Relaxed structures from a DFT study of P on C's site at the C core of the Frank partial of vacancy type in SiC (P63mc)

They can include metastable forms and reference structures, such as a clean host or a free molecule. Learned potentials proposed many of the starting structures, and made any amorphous part.

The defect in the dipole's cell (C359PSi360, charge +1), relaxed in r2SCAN:
720
Lattice="15.9459 -19.0004 0.0069 16.0182 19.0004 0.1043 0 0 12.3107" pbc="T T T"
Si 19.471 -8.429 0.049
C 14.196 -6.487 0.05
C 21.251 -8.991 0.052
C 19.48 -6.543 0.072
Si 15.982 -5.928 0.069
Si 21.235 -5.862 0.075
C 16.032 -4.058 0.105
C 21.253 -3.997 0.096
C 10.712 -3.711 0.066
Si 17.796 -3.436 0.111
Si 12.553 -3.338 0.103
C 9.038 2.884 0.108
Si 10.78 3.759 0.142
Si 21.25 3.99 0.147
C 10.703 5.614 0.117
Si 7.121 5.765 0.059
C 16.015 5.93 0.124
C 21.277 5.85 0.106
Si 12.474 6.383 0.119
Si 17.775 6.57 0.116
C 7.124 7.663 0.066
C 12.473 8.258 0.097
C 17.77 8.462 0.091
Si 10.667 8.693 0.086
Si 15.994 9.078 0.091
C 10.665 10.569 0.065
C 17.875 -1.564 0.151
C 12.694 -1.512 0.187
Si 10.985 -0.875 0.236
Si 16.136 -0.935 0.162
Si 21.359 -0.913 0.152
C 16.129 0.93 0.194
Si 14.396 1.55 0.208
Si 19.542 1.551 0.224
C 14.302 3.41 0.163
C 19.495 3.422 0.157
Si 16.041 4.057 0.154
C 11.045 0.915 0.294
C 21.278 0.916 0.305
Si 9.229 1.024 0.403
Si 6.353 -0.067 1.165
C 4.468 -0.41 1.331
C 25.256 0.462 1.345
C 8.002 -3.339 1.401
C 2.611 -2.922 1.442
Si 4.431 -2.357 1.416
Si 0.779 0.321 1.421
C 16.773 -16.753 1.468
C 18.61 -14.197 1.519
C 13.23 -14.037 1.499
Si 15.025 -13.485 1.512
Si 20.389 -13.504 1.547
C 15.04 -11.568 1.542
C 9.73 -11.099 1.517
Si 13.283 -10.821 1.535
C 7.945 -8.39 1.5
Si 11.514 -8.148 1.538
C 6.165 -5.685 1.475
Si 7.974 -5.243 1.46
Si 24.227 -1.102 1.54
C 30.888 -0.307 1.535
Si 27.181 0.532 1.477
P 6.388 2.209 1.484
Si 2.642 2.887 1.47
C 20.399 -11.582 1.575
Si 18.602 -10.989 1.562
C 18.597 -9.093 1.581
C 13.265 -8.929 1.554
C 23.925 -8.743 1.602
Si 16.827 -8.453 1.577
Si 22.117 -8.3 1.597
C 16.844 -6.566 1.604
C 22.117 -6.434 1.611
C 11.521 -6.266 1.556
Si 18.609 -5.933 1.615
Si 13.341 -5.832 1.591
Si 23.865 -5.708 1.601
C 18.647 -4.062 1.643
C 13.399 -3.983 1.638
C 23.844 -3.889 1.598
Si 15.185 -3.417 1.65
Si 20.397 -3.403 1.643
Si 9.821 -3.02 1.607
Si 25.496 -2.974 1.593
C 29.107 -2.933 1.566
C 27.362 2.522 1.561
Si 29.18 3.028 1.574
Si 23.877 3.801 1.577
C 8.059 5.28 1.625
C 23.932 5.647 1.588
Si 25.752 6.004 1.6
Si 20.417 6.507 1.643
C 9.805 8.001 1.63
Si 7.984 8.384 1.608
C 15.127 8.424 1.635
C 20.418 8.389 1.621
Si 23.994 8.72 1.607
Si 13.335 8.946 1.632
Si 18.656 9.073 1.625
C 13.32 10.844 1.609
C 18.64 10.972 1.606
Si 11.513 11.303 1.603
Si 22.202 11.405 1.601
Si 16.856 11.628 1.604
C 11.495 13.216 1.59
C 16.835 13.548 1.582
Si 13.216 14.088 1.581
Si 18.629 14.156 1.575
Si 14.966 16.753 1.553
C 15.28 -1.553 1.698
C 20.492 -1.543 1.685
Si 13.554 -0.917 1.724
Si 18.733 -0.936 1.695
Si 16.963 1.562 1.733
C 11.694 3.324 1.709
Si 8.256 3.443 1.658
C 16.9 3.438 1.697
C 22.093 3.36 1.691
Si 13.427 3.993 1.698
Si 18.646 4.055 1.692
C 13.38 5.844 1.665
C 18.643 5.931 1.659
Si 9.812 6.134 1.65
Si 15.134 6.538 1.66
C 9.953 -1.184 1.804
C 13.572 0.926 1.757
C 18.699 0.928 1.753
Si 11.836 1.506 1.807
Si 22.168 1.515 1.883
C 8.759 -0.088 2.053
C 7.299 -0.625 2.626
Si 24.476 1.276 2.83
Si 7.19 -2.559 2.912
C 1.713 -0.328 2.95
Si 3.555 0.291 2.921
C 14.034 -16.691 3.003
Si 15.86 -16.096 3.014
C 15.908 -14.171 3.047
Si 12.378 -13.296 3.043
Si 8.848 -7.855 3.039
C 8.835 -5.956 3.018
Si 5.31 -4.966 3.007
C 5.343 -3.021 2.966
C 28.056 -0.269 3.039
C 3.541 2.24 3.022
Si 17.702 -13.549 3.065
C 17.714 -11.633 3.094
C 12.382 -11.383 3.07
Si 15.938 -10.965 3.087
Si 21.26 -10.874 3.124
Si 10.636 -10.57 3.059
C 15.934 -9.072 3.109
C 21.25 -8.991 3.13
C 10.601 -8.679 3.07
Si 14.177 -8.364 3.1
Si 19.471 -8.429 3.127
Si 24.8 -8.035 3.143
C 14.196 -6.487 3.128
C 24.8 -6.167 3.139
Si 15.982 -5.928 3.146
Si 10.663 -5.575 3.094
Si 26.521 -5.265 3.135
C 10.71 -3.71 3.144
Si 22.991 -3.315 3.137
C 26.492 -3.336 3.128
Si 28.155 -2.333 3.1
C 23.155 -1.419 3.111
Si 29.953 0.355 3.071
C 24.697 3.094 3.094
Si 26.54 3.326 3.11
C 5.366 4.907 3.097
C 26.599 5.248 3.135
Si 23.075 6.329 3.139
C 7.124 7.665 3.147
C 23.077 8.203 3.145
C 10.665 10.569 3.146
C 21.303 10.842 3.143
C 15.974 10.98 3.148
Si 14.175 11.553 3.144
Si 19.537 11.578 3.141
C 14.145 13.494 3.123
C 19.525 13.498 3.118
Si 15.925 14.184 3.118
C 15.898 16.115 3.095
Si 17.719 16.741 3.083
C 19.48 -6.543 3.15
Si 21.235 -5.862 3.153
C 16.032 -4.058 3.183
C 21.253 -3.997 3.173
Si 17.796 -3.436 3.189
Si 12.552 -3.338 3.181
C 17.875 -1.564 3.229
Si 16.136 -0.935 3.24
Si 21.359 -0.913 3.23
C 9.044 2.887 3.233
Si 5.284 2.991 3.209
C 14.302 3.41 3.244
C 19.495 3.422 3.235
Si 21.25 3.99 3.225
Si 16.041 4.057 3.233
C 10.704 5.615 3.2
Si 7.122 5.769 3.16
C 16.015 5.93 3.203
C 21.277 5.85 3.184
Si 12.474 6.383 3.201
Si 17.775 6.57 3.194
C 12.473 8.259 3.177
C 17.77 8.462 3.169
Si 10.667 8.693 3.169
Si 21.321 8.952 3.156
Si 15.994 9.078 3.17
C 12.694 -1.512 3.265
Si 10.985 -0.875 3.314
C 16.129 0.93 3.272
Si 14.395 1.55 3.286
Si 19.542 1.551 3.301
Si 10.782 3.761 3.252
C 11.048 0.915 3.37
C 21.278 0.916 3.383
Si 9.234 1.024 3.478
Si 6.341 0.208 4.3
C 4.486 -0.364 4.42
C 25.256 0.462 4.422
Si 7.972 -5.239 4.542
C 8.001 -3.335 4.489
C 2.624 -2.906 4.519
Si 4.452 -2.321 4.494
Si 0.778 0.321 4.502
C 16.76 -16.753 4.552
C 18.607 -14.195 4.602
C 13.229 -14.037 4.577
Si 15.024 -13.485 4.59
Si 20.387 -13.486 4.647
C 15.039 -11.568 4.62
C 9.73 -11.098 4.595
Si 18.599 -10.985 4.642
Si 13.283 -10.82 4.613
C 13.265 -8.929 4.632
C 7.945 -8.39 4.578
Si 11.514 -8.148 4.615
C 11.521 -6.265 4.634
C 6.165 -5.682 4.553
C 29.107 -2.933 4.644
Si 24.227 -1.102 4.617
C 30.887 -0.307 4.612
Si 27.181 0.532 4.555
C 6.346 2.3 4.598
C 27.361 2.522 4.639
Si 2.622 2.881 4.567
Si 14.966 16.753 4.631
C 20.395 -11.572 4.658
C 18.595 -9.09 4.659
C 23.925 -8.743 4.68
Si 16.827 -8.452 4.655
Si 22.118 -8.3 4.675
C 16.844 -6.565 4.682
C 22.117 -6.434 4.689
Si 18.609 -5.933 4.692
Si 13.341 -5.832 4.669
Si 23.865 -5.708 4.679
C 18.647 -4.062 4.721
C 13.399 -3.983 4.716
C 23.844 -3.889 4.676
Si 15.184 -3.417 4.728
Si 20.397 -3.403 4.721
Si 9.819 -3.016 4.687
Si 25.496 -2.974 4.67
Si 29.18 3.028 4.652
Si 8.048 3.326 4.725
Si 23.877 3.801 4.654
C 8.032 5.229 4.703
C 23.932 5.647 4.665
C 13.38 5.843 4.745
C 18.644 5.931 4.737
Si 25.752 6.004 4.678
Si 9.787 6.108 4.73
Si 15.134 6.538 4.739
Si 20.417 6.507 4.721
C 9.799 7.987 4.708
Si 7.984 8.383 4.688
C 15.126 8.423 4.714
C 20.418 8.389 4.699
Si 23.994 8.721 4.685
Si 13.334 8.945 4.712
Si 18.656 9.074 4.704
C 13.32 10.843 4.687
C 18.641 10.973 4.684
Si 11.512 11.303 4.682
Si 22.202 11.408 4.679
Si 16.858 11.631 4.682
C 11.495 13.216 4.668
C 16.839 13.554 4.66
Si 13.216 14.089 4.659
Si 18.636 14.166 4.653
C 15.28 -1.553 4.776
C 20.492 -1.543 4.762
Si 13.554 -0.917 4.802
Si 18.733 -0.936 4.773
C 13.572 0.926 4.835
C 18.699 0.928 4.83
Si 16.963 1.562 4.811
C 11.701 3.322 4.797
C 16.9 3.438 4.775
C 22.093 3.36 4.768
Si 13.429 3.992 4.782
Si 18.646 4.055 4.77
C 9.946 -1.179 4.88
Si 11.836 1.505 4.887
Si 22.168 1.515 4.96
C 8.76 -0.066 5.124
C 7.278 -0.561 5.686
Si 24.476 1.276 5.908
C 5.345 -3.008 6.043
Si 7.18 -2.52 5.977
C 1.713 -0.325 6.029
Si 3.556 0.304 5.995
C 14.03 -16.691 6.083
Si 15.855 -16.096 6.095
C 15.905 -14.17 6.125
Si 17.7 -13.548 6.143
Si 12.377 -13.296 6.12
C 12.382 -11.383 6.147
Si 10.636 -10.569 6.137
C 10.6 -8.678 6.147
Si 8.848 -7.854 6.117
C 8.835 -5.955 6.096
Si 5.312 -4.956 6.084
C 28.056 -0.269 6.116
Si 29.952 0.356 6.149
C 3.578 2.24 6.08
Si 5.397 2.918 6.134
C 17.712 -11.632 6.172
Si 15.937 -10.965 6.165
Si 21.263 -10.872 6.204
C 15.934 -9.071 6.186
C 21.252 -8.99 6.209
Si 14.177 -8.364 6.178
Si 19.471 -8.428 6.205
Si 24.8 -8.036 6.22
C 14.196 -6.487 6.205
C 19.481 -6.543 6.228
C 24.8 -6.167 6.217
Si 15.982 -5.927 6.224
Si 21.235 -5.862 6.231
Si 10.663 -5.574 6.172
Si 26.521 -5.265 6.213
C 10.71 -3.708 6.222
Si 22.991 -3.315 6.215
C 26.492 -3.336 6.206
Si 28.155 -2.333 6.177
C 23.155 -1.419 6.189
C 24.696 3.094 6.171
Si 26.539 3.326 6.188
C 5.378 4.881 6.163
C 26.599 5.248 6.212
Si 7.116 5.757 6.229
Si 23.075 6.329 6.216
C 7.125 7.66 6.223
C 23.077 8.203 6.222
C 17.77 8.462 6.247
Si 10.663 8.686 6.245
Si 21.322 8.953 6.233
Si 15.994 9.078 6.248
C 10.664 10.566 6.222
C 21.303 10.844 6.221
C 15.975 10.981 6.225
Si 14.176 11.554 6.221
Si 19.538 11.582 6.219
C 14.146 13.495 6.201
C 19.527 13.504 6.196
Si 15.927 14.186 6.195
C 15.9 16.117 6.172
Si 17.723 16.747 6.16
C 16.032 -4.058 6.261
C 21.253 -3.997 6.251
Si 17.796 -3.436 6.266
Si 12.551 -3.337 6.259
C 17.875 -1.564 6.307
C 12.691 -1.51 6.342
Si 16.136 -0.935 6.317
Si 21.359 -0.913 6.307
C 8.994 2.868 6.282
C 14.304 3.41 6.323
C 19.496 3.421 6.313
Si 10.744 3.749 6.315
Si 21.251 3.99 6.303
Si 16.042 4.057 6.312
C 10.694 5.607 6.275
C 16.015 5.93 6.281
C 21.277 5.85 6.262
Si 12.466 6.378 6.277
Si 17.775 6.57 6.272
C 12.47 8.255 6.254
Si 10.981 -0.872 6.391
C 11.043 0.918 6.449
C 16.129 0.93 6.35
Si 14.395 1.55 6.365
Si 19.542 1.551 6.379
C 21.278 0.916 6.461
Si 9.225 1.025 6.554
Si 6.35 0.225 7.373
C 4.489 -0.359 7.496
C 25.256 0.462 7.5
C 16.772 -16.752 7.623
C 6.166 -5.678 7.63
Si 7.972 -5.231 7.615
C 7.999 -3.321 7.558
C 2.626 -2.903 7.597
Si 4.453 -2.312 7.57
Si 0.779 0.324 7.577
Si 27.18 0.532 7.633
C 6.35 2.287 7.636
Si 2.65 2.882 7.624
C 18.61 -14.195 7.675
C 13.227 -14.036 7.654
Si 15.022 -13.484 7.667
Si 20.397 -13.505 7.704
C 15.038 -11.567 7.697
C 20.397 -11.58 7.73
C 9.73 -11.098 7.672
Si 18.602 -10.988 7.717
Si 13.282 -10.82 7.691
C 18.596 -9.092 7.737
C 13.265 -8.929 7.709
Si 16.827 -8.453 7.732
C 7.944 -8.39 7.655
Si 11.514 -8.147 7.693
C 11.521 -6.265 7.71
Si 13.341 -5.831 7.746
Si 25.496 -2.974 7.748
C 29.108 -2.933 7.721
Si 24.227 -1.102 7.695
C 30.887 -0.306 7.69
C 27.359 2.522 7.717
Si 29.177 3.028 7.729
Si 23.877 3.801 7.732
C 23.932 5.647 7.743
C 11.496 13.216 7.745
C 16.84 13.555 7.737
Si 13.216 14.089 7.736
Si 18.637 14.169 7.73
Si 14.967 16.754 7.708
C 23.925 -8.744 7.757
Si 22.119 -8.298 7.752
C 16.844 -6.565 7.759
C 22.118 -6.433 7.766
Si 18.609 -5.933 7.77
Si 23.866 -5.707 7.757
C 18.647 -4.062 7.799
C 13.399 -3.982 7.793
C 23.844 -3.889 7.754
Si 15.184 -3.417 7.805
Si 20.397 -3.402 7.798
Si 9.818 -3.013 7.764
C 20.492 -1.543 7.84
Si 8.042 3.313 7.793
C 22.093 3.36 7.846
Si 18.647 4.055 7.847
C 8.03 5.222 7.777
C 13.376 5.841 7.82
C 18.644 5.931 7.814
Si 25.752 6.004 7.755
Si 9.782 6.102 7.805
Si 15.131 6.537 7.815
Si 20.417 6.507 7.799
C 9.798 7.984 7.786
Si 7.984 8.381 7.763
C 15.125 8.423 7.79
C 20.418 8.389 7.776
Si 23.993 8.72 7.762
Si 13.332 8.943 7.788
Si 18.657 9.075 7.78
C 13.32 10.842 7.764
C 18.641 10.974 7.761
Si 11.512 11.301 7.758
Si 22.203 11.41 7.756
Si 16.858 11.632 7.759
C 15.279 -1.553 7.854
Si 13.552 -0.916 7.88
Si 18.734 -0.936 7.85
C 13.57 0.926 7.913
C 18.699 0.928 7.908
Si 16.963 1.562 7.888
C 11.686 3.321 7.864
C 16.903 3.438 7.853
Si 13.419 3.99 7.854
C 9.948 -1.18 7.959
Si 11.832 1.505 7.964
Si 22.168 1.515 8.038
C 8.761 -0.07 8.202
C 7.279 -0.563 8.761
Si 7.179 -2.522 9.05
Si 24.476 1.276 8.986
C 5.345 -3.009 9.12
C 1.713 -0.325 9.106
Si 3.557 0.303 9.065
C 3.578 2.239 9.15
C 14.03 -16.691 9.157
Si 15.855 -16.095 9.163
C 15.905 -14.17 9.2
Si 17.7 -13.548 9.214
Si 12.377 -13.296 9.198
C 17.712 -11.632 9.248
C 12.382 -11.383 9.225
Si 15.937 -10.965 9.242
Si 10.636 -10.57 9.214
C 10.601 -8.679 9.225
Si 8.848 -7.856 9.193
C 8.836 -5.958 9.169
Si 10.664 -5.575 9.248
Si 5.312 -4.957 9.16
C 28.056 -0.269 9.194
Si 29.952 0.355 9.226
Si 5.397 2.916 9.154
C 24.696 3.094 9.249
C 5.377 4.88 9.233
C 15.9 16.117 9.25
Si 17.722 16.747 9.237
Si 21.263 -10.872 9.275
C 15.934 -9.071 9.264
C 21.252 -8.989 9.285
Si 14.177 -8.364 9.255
Si 19.471 -8.428 9.282
Si 24.8 -8.036 9.297
C 14.196 -6.487 9.283
C 19.481 -6.543 9.305
C 24.8 -6.167 9.295
Si 15.982 -5.927 9.301
Si 21.235 -5.862 9.308
Si 26.521 -5.265 9.29
C 16.032 -4.058 9.338
C 21.253 -3.997 9.329
C 10.711 -3.709 9.298
Si 17.796 -3.436 9.344
Si 12.552 -3.337 9.336
Si 22.991 -3.315 9.292
C 26.492 -3.337 9.284
Si 28.155 -2.333 9.255
C 23.155 -1.419 9.266
Si 26.539 3.326 9.266
C 26.599 5.248 9.29
Si 7.116 5.756 9.299
C 21.277 5.85 9.339
Si 23.075 6.328 9.294
Si 17.775 6.57 9.349
C 7.125 7.66 9.299
C 23.077 8.203 9.3
C 12.47 8.255 9.331
C 17.77 8.462 9.323
Si 10.663 8.686 9.321
Si 21.322 8.952 9.31
Si 15.994 9.078 9.324
C 10.664 10.565 9.299
C 21.303 10.843 9.297
C 15.975 10.981 9.302
Si 14.175 11.553 9.298
Si 19.538 11.582 9.296
C 14.146 13.494 9.278
C 19.528 13.503 9.273
Si 15.927 14.186 9.272
C 17.875 -1.564 9.384
C 12.692 -1.511 9.42
Si 16.136 -0.935 9.395
Si 21.359 -0.913 9.385
C 16.129 0.93 9.427
Si 14.395 1.55 9.441
C 8.993 2.865 9.358
C 14.304 3.41 9.395
C 19.496 3.421 9.391
Si 10.744 3.748 9.388
Si 21.251 3.99 9.381
Si 16.042 4.057 9.386
C 10.693 5.606 9.352
C 16.015 5.93 9.357
Si 12.465 6.378 9.353
Si 10.982 -0.873 9.469
C 11.042 0.917 9.529
C 21.278 0.916 9.538
Si 19.542 1.551 9.457
Si 9.224 1.022 9.63
Si 6.349 0.209 10.438
C 8.006 -3.342 10.625
Si 4.451 -2.32 10.645
C 4.488 -0.364 10.569
C 25.256 0.462 10.578
C 16.761 -16.754 10.694
C 18.608 -14.195 10.748
C 13.229 -14.037 10.732
Si 15.024 -13.485 10.744
C 9.73 -11.099 10.75
C 7.945 -8.39 10.732
C 6.166 -5.684 10.706
Si 7.975 -5.245 10.688
C 2.624 -2.906 10.674
Si 0.776 0.321 10.652
Si 27.181 0.532 10.71
C 6.345 2.296 10.674
Si 2.624 2.881 10.68
Si 20.387 -13.485 10.762
C 15.039 -11.568 10.775
C 20.394 -11.571 10.802
Si 18.599 -10.985 10.793
Si 13.283 -10.821 10.768
C 18.595 -9.09 10.814
C 13.265 -8.929 10.787
C 23.925 -8.743 10.835
Si 16.826 -8.452 10.81
Si 22.118 -8.3 10.829
Si 11.514 -8.148 10.77
C 16.844 -6.565 10.837
C 22.117 -6.434 10.844
C 11.521 -6.266 10.788
Si 18.609 -5.933 10.847
Si 13.341 -5.832 10.824
Si 23.865 -5.708 10.834
C 23.844 -3.889 10.831
Si 9.822 -3.019 10.84
Si 25.496 -2.974 10.825
C 29.107 -2.933 10.798
Si 24.227 -1.102 10.773
C 30.886 -0.307 10.767
C 27.361 2.522 10.794
Si 29.18 3.028 10.806
Si 23.877 3.801 10.81
C 23.932 5.647 10.821
Si 25.752 6.004 10.833
Si 7.984 8.382 10.838
Si 23.994 8.72 10.84
C 13.32 10.843 10.841
C 18.641 10.973 10.838
Si 11.512 11.303 10.835
Si 22.202 11.406 10.833
Si 16.858 11.631 10.836
C 11.495 13.216 10.822
C 16.839 13.554 10.815
Si 13.215 14.088 10.813
Si 18.635 14.166 10.807
Si 14.966 16.753 10.785
C 18.647 -4.062 10.876
C 13.4 -3.983 10.87
Si 15.185 -3.417 10.883
Si 20.397 -3.403 10.876
C 15.28 -1.553 10.931
C 20.492 -1.543 10.918
Si 18.733 -0.936 10.928
Si 8.048 3.326 10.864
C 11.701 3.322 10.93
C 16.901 3.438 10.93
C 22.093 3.36 10.924
Si 13.429 3.992 10.927
Si 18.646 4.055 10.925
C 8.032 5.227 10.852
C 13.38 5.843 10.896
C 18.644 5.931 10.891
Si 9.787 6.107 10.881
Si 15.134 6.538 10.891
Si 20.417 6.507 10.876
C 9.799 7.987 10.864
C 15.126 8.423 10.867
C 20.418 8.389 10.854
Si 13.334 8.945 10.864
Si 18.656 9.074 10.857
C 9.949 -1.184 11.038
Si 13.554 -0.917 10.957
C 13.572 0.926 10.99
C 18.699 0.928 10.986
Si 11.836 1.505 11.039
Si 16.963 1.562 10.966
Si 22.168 1.515 11.116
C 8.756 -0.085 11.289
C 7.279 -0.626 11.81
Si 7.182 -2.573 12.113
Si 3.552 0.288 12.134
Si 24.476 1.276 12.064
Si 5.285 2.985 12.082
C 14.034 -16.691 12.236
Si 15.86 -16.096 12.244
C 8.836 -5.959 12.248
Si 5.309 -4.971 12.237
C 5.339 -3.025 12.196
C 1.711 -0.329 12.183
C 3.54 2.235 12.21
C 15.908 -14.171 12.279
Si 17.702 -13.549 12.292
Si 12.378 -13.296 12.276
C 17.714 -11.633 12.326
C 12.382 -11.383 12.303
Si 15.938 -10.965 12.319
Si 10.636 -10.57 12.292
C 15.934 -9.072 12.341
C 10.601 -8.679 12.303
Si 14.177 -8.364 12.333
Si 8.849 -7.857 12.271
Si 10.664 -5.577 12.326
Si 28.155 -2.333 12.332
C 23.155 -1.419 12.344
C 28.056 -0.269 12.272
Si 29.953 0.355 12.304
C 24.697 3.094 12.327
Si 26.54 3.326 12.344
C 5.365 4.904 12.296
Si 15.925 14.184 12.35
C 15.898 16.115 12.327
Si 17.718 16.741 12.314
Si 21.26 -10.874 12.354
Si 24.8 -8.036 12.374
C 24.8 -6.167 12.372
Si 26.521 -5.265 12.368
Si 22.991 -3.315 12.37
C 26.492 -3.337 12.361
C 26.6 5.248 12.368
Si 23.075 6.328 12.371
C 23.077 8.203 12.378
Si 21.321 8.951 12.388
C 21.303 10.842 12.375
C 15.974 10.98 12.379
Si 14.175 11.553 12.375
Si 19.536 11.577 12.373
C 14.145 13.494 12.355
C 19.524 13.497 12.351
